crystal & symmetry & system & method & remark & formation enthalpy [eV] \\
\hline
YIr4Ge6 & I-42m & neutral Ge vacancy (site 1 of 2), 33-atom cell, from the pure elements & DFT-HSE06 & doubtful: it includes the strain energy of another functional's geometry & 0.76 \\
In3As2Sb & P-3m1 & neutral Sb interstitial, 24-atom cell, from the pure elements & PBEsol+D3(BJ) & doubtful: it includes the strain energy of another functional's geometry & 0.89 \\
NbMoCr2N2 & P4mm & neutral nitrogen vacancy defect (next to 1 Cr, 4 Mo and 1 Nb), 24-atom supercell, referenced to the pure elements & SevenNet-0 (machine-learned potential) & - & 1.12 \\
MgIrZn & C2/m & neutral Ir-on-Mg antisite, 36-atom cell, from the pure elements & DFT-r2SCAN & - & 1.87 \\
Ti5In2Sb & I4/mmm & neutral Ti vacancy (next to 4 Sb and 8 Ti), 32-atom cell, from the pure elements & DFT-r2SCAN & - & 1.71 \\
W3B & Cmcm & neutral tungsten vacancy defect (11-fold site), boron-rich, 24 atoms/cell & DFT-r2SCAN & - & 2.81 \\
HInO2 & P2_13 & neutral indium vacancy defect, 64-atom supercell, referenced to the pure elements & TM & doubtful: it includes the strain energy of another functional's geometry & 7.65 \\
TaSn3S6Se2 & - & neutral sulfur vacancy defect (site 6 of 6) in a sheet, 36-atom supercell, referenced to the pure elements & r²SCAN+SOC & doubtful: it includes the strain energy of another functional's geometry & 2.11 \\
Sn4SeTe3 & P2/c & neutral tellurium vacancy defect (site 3 of 3), 32-atom supercell, referenced to the pure elements & LAK & doubtful: it includes the strain energy of another functional's geometry & 0.47 \\
Ga3Al2As4Sb & Cm & neutral Al vacancy (site 1 of 2), 30-atom cell, from the pure elements & DFT-HSE06 & doubtful: it includes the strain energy of another functional's geometry & 4.18 \\
WTiMo2S8 & Imm2 & neutral Mo vacancy, 24-atom cell, from the pure elements & HSE06+D3(BJ) & doubtful: it includes the strain energy of another functional's geometry & 7.04 \\
TiAuZnGa & Pmmm & neutral gallium antisite on the gold site, 32-atom supercell, referenced to the pure elements & DFT-r2SCAN & - & -0.32 \\
LaYPS & R3m & neutral yttrium vacancy defect, 52-atom supercell, referenced to the pure elements & r²SCAN+SOC & doubtful: it includes the strain energy of another functional's geometry & 3.82 \\
Ba2MgAl7 & P-4m2 & neutral barium vacancy defect, 30-atom supercell, referenced to the pure elements & MACE-MPA-0 (machine-learned potential) & - & 3.07 \\
Ti3ZnO & Cmcm & neutral zinc vacancy defect, 30-atom supercell, referenced to the pure elements & DFT-PBEsol & - & 2.27 \\
InGaAs2 & I-42m & neutral arsenic vacancy defect (next to 1 Ga and 3 In), 32-atom supercell, referenced to the pure elements & DFT-HSE06 & doubtful: it includes the strain energy of another functional's geometry & 2.82 \\